Computed values

We ran DFT-HSE06 on a regular Si-Si bond with added 2 H near the interface of SiO2 on Si(001) (model 2) (located in Si, interface 1 at a distance of 1.9 Å) (remark: one site in one model; the defect moves or rebonds away from this site; not checked against measurements) and found that its binding energy (positive if bound) relative to 2 separate atoms of interstitial H 7.0 Å into the Si (Fermi level at the VBM of Si) is 1.75 eV, its binding energy (positive if bound) relative to 2 separate atoms of interstitial H 7.0 Å into the Si (Fermi level at mid-gap of Si) is 2.88 eV and its binding energy (positive if bound) relative to 2 separate atoms of interstitial H 7.0 Å into the Si (Fermi level at the CBM of Si) is 2.56 eV.